First-principles data

bilayer of H-MoSeTe (Se-Mo-Te from the bottom) on H-MoSeTe (Te-Mo-Se from the bottom) midway between AbA BcB and AbA CaC stacking, site letters run upward through the stack, cations lowercase and anions uppercase by DFT-LDA (remark: not checked against measurements) → total energy referenced to the AbA BcB-stacked structure 24.76 meV per unit cell, van der Waals gap (distance between facing atomic planes) 3.084 Å